DFT results

rhombohedral TaMo₆ intermetallic (space group R3̄) by GGA-PBEsol → V/N 15.6 Å³/atom